## tetragonal MgH₂, at 4.5 GPa
LDA results
computed band gap: 3.42 eV

## InCu₄Mn (F-43m)
GAM results
volume: 15.0 Å³ per atom

## OsRbF₆ (R-3m), on the lattice of CsOsF6
PBEsol results
computed band gap: 1.27 eV

## RuW₂N (P-6m2)
HSE06 results
remark: without LO-TO splitting
highest zone-center phonon frequency: 532 cm⁻¹